Simulation summary

A Ga atom (bonded to 4 O; 3.50 Å from the defect) at an O vacancy holding one H (charge -1; as H on metal; the missing O was bonded to 3 Ga; nearest metals Ga at 1.6 Å, Ga at 1.9 Å, Ga at 2.4 Å, Ga at 3.2 Å and Ga at 3.5 Å) in amorphous-phase Ga$_2$O$_3$ was studied in r²SCAN (remark: such values missed their lab check; a learned potential made the glass; metals trap two of the electrons, and in HSE06 such forms are almost never as stable as charge +1; the sign means little, as η is near 1), where its ⁷¹Ga C_Q equals 11.9 MHz and its EFG tensor asymmetry equals 0.96.
Within LAK on r2SCAN geometries, a Ga atom (bonded to 4 O; 2.28 Å from the defect) at interstitial H (charge -1; as H on metal; nearest metals Ga at 1.6 Å, Ga at 2.3 Å, In at 2.5 Å, Ga at 3.0 Å and Ga at 3.2 Å) in amorphous InGaZnO4 (cooled at 270 K/ps) (remark: such values missed their lab check; a learned potential made the glass; usually not the lowest form at this charge) is found to have a ⁷¹Ga C_Q of 24.3 MHz.
A Ga atom (bonded to 4 O; 3.14 Å from the defect) at interstitial H (charge -1; as H on metal; nearest metals Ga at 1.7 Å, In at 2.3 Å, Ga at 2.5 Å, In at 2.8 Å and In at 3.1 Å) in non-crystalline In-Ga oxide of metal composition In:Ga = 1:5 was studied in r²SCAN (remark: such values missed their lab check; a learned potential made the glass; usually not the lowest form at this charge), where its ⁷¹Ga C_Q equals 25.5 MHz and its EFG tensor asymmetry equals 0.36.
A Ga atom (neighbours O at 1.81, 1.86 and 1.88 Å; H at 1.58 Å; nearest metal In at 3.04 Å; 1.58 Å from the defect) at an O vacancy holding one H (charge -1; as H on metal; the missing O was bonded to 1 In and 2 Ga; nearest metals Ga at 1.9 Å, In at 2.5 Å, Ga at 2.7 Å, In at 3.0 Å and In at 3.6 Å) in amorphous In-Ga-Zn oxide (In:Ga:Zn = 1:2:1) was studied in r²SCAN (remark: such values missed their lab check; a learned potential made the glass; metals trap two of the electrons, and in HSE06 such forms are almost never as stable as charge +1; includes a lasting rearrangement of the glass), where its ⁷¹Ga C_Q equals 23.1 MHz and its EFG tensor asymmetry equals 0.57.